DFT results

r²SCAN on r²SCAN+rVV10 geometries gives the reaction Al-O + H2 → Al-H + H-O of one molecule with one Al-O bond in amorphous Al2SiO5 (at one 1.74 Å bond picked as typical, with the attacked Al bonded to 4 O, and the leaving O to 3 Al at angles of 100° and 129° to the bond) (remark: barely checked against measurements; a learned potential made the glass; other bonds change too; probably about 0.2 eV too low, to judge by coupled cluster on molecules; the search is unsure in glasses with a metal; the attacked bond doesn't fully break; a higher saddle may lie on the way) a barrier height ΔE‡ relative to the infinitely separated molecule and glass of 2.66 eV and a barrier to reaction from the molecule's energetically most favourable state beside the bond of 1.47 eV. r²SCAN on r²SCAN+rVV10 geometries gives the reaction Al-O + H2 → Al-H + H-O of one molecule with one Al-O bond in glassy LaAlO3 (at one 1.81 Å bond picked as typical, with the attacked Al bonded to 5 O, and the leaving O to 2 Al and 1 La at angles of 114° and 125° to the bond) (remark: barely checked against measurements; a learned potential made the glass; other bonds change too; probably about 0.2 eV too low, to judge by coupled cluster on molecules; the search is unsure in glasses with a metal; the attacked bond doesn't fully break) a barrier height ΔE‡ relative to the infinitely separated molecule and glass of 2.55 eV. HSE06-D3(BJ)//r²SCAN+rVV10 with a ωB97M-V cluster correction predicts that the etch step (*O)2Si(CH3)2 + HF(g) + HF(g) → (*O)SiF(CH3)2 + *OH + HF(g) (HF breaking the Si-O back bond, with a second HF as the proton's relay) on a-SiO2 with 4.1 Si-CH3 groups/nm² (at the Si that starts bonded to O at 1.64, O at 1.65, C at 1.84 and C at 1.85 Å, whose 1.65 Å bond breaks, 1.45 nm² cell) (remark: r2SCAN+rVV10 missed its lab check on barriers; may include the release of crowding strain; one patch of a glass that a learned potential made; one site of one small amorphous model) has a saddle-point energy relative to the separated-reactant asymptote of 0.25 eV. RPBE//r²SCAN+rVV10 predicts that the etch step (*N)2(*NH)Si(NH2) + HF(g) + MeOH(g) → (*N)2(*NH)SiF + CH3OH(g) + NH3(g) (HF replacing NH2, with MeOH as the proton's relay) on β-Si3N4(0001) with 6.0 NH2 and 6.0 NH per nm² (1.50 nm² cell) (remark: r2SCAN+rVV10 missed its lab check on barriers) has a saddle-point energy relative to the separated reactants of 0.66 eV and a barrier for the reverse step, starting from the adsorbed products of 1.73 eV. r²SCAN+rVV10 predicts that the reaction Zn-O + NH3 → Zn-NH2 + H-O of one molecule with one Zn-O bond in glassy ZnSnO3 (at one 1.92 Å bond picked for a low transition state, with the attacked Zn bonded to 4 O, and the leaving O to 2 Zn and 1 Sn at angles of 123° and 125° to the bond) (remark: barely checked against measurements; a learned potential made the glass; other bonds change too; probably about 0.2 eV too low, to judge by coupled cluster on molecules; the search is unsure in glasses with a metal; the attacked bond doesn't fully break) has a barrier height ΔE‡ relative to the infinitely separated molecule and glass of 0.85 eV. rev-vdW-DF2 on r²SCAN+rVV10 geometries gives the reaction Si-H + HBr → Si-Br + H2 of one molecule with one Si-H bond in hydrogenated a-Si containing 10 atomic percent hydrogen (represented by H12Si108) (at one 1.5 Å bond picked as typical, with the attacked Si bonded to H at 1.50, Si at 2.38, Si at 2.39 and Si at 2.41 Å, and the leaving H to 1 Si) (remark: barely checked against measurements; a learned potential made the glass; some cells of the glass have a lower form; probably about 0.2 eV too low, to judge by coupled cluster on molecules) a barrier height ΔE‡ relative to the infinitely separated molecule and glass of 1.07 eV. r²SCAN+rVV10 predicts that the reaction NH3(g) → NH2* + H* (dissociative adsorption; NH2 goes to the Ga atom and H to the N atom) at two bonded surface atoms (bare Ga and bare N) on clean (10-10)-oriented GaN with a lone silicon atom in the closest of the like top-layer sites not bonded to the reaction site (1.32 nm² cell) (remark: this method missed its lab check on barriers) has a ΔETS with reactants at infinite separation as reference of -0.87 eV and a reverse barrier height Eb,rev of 1.24 eV. rev-vdW-DF2 on r²SCAN+rVV10 geometries predicts that the reaction La-O + CH3OH → La-OCH3 + H-O of one molecule with one La-O bond in glassy La2Si2O7 (at one 2.36 Å bond picked for a low transition state, with the attacked La bonded to 6 O, and the leaving O to 1 Si and 2 La at angles of 101° and 165° to the bond) (remark: barely checked against measurements; a learned potential made the glass; other bonds change too; probably about 0.2 eV too low, to judge by coupled cluster on molecules; the search is unsure in glasses with a metal) has a barrier height ΔE‡ relative to the infinitely separated molecule and glass of -0.42 eV and a barrier to reaction from the molecule's energetically most favourable state beside the bond of 0.40 eV.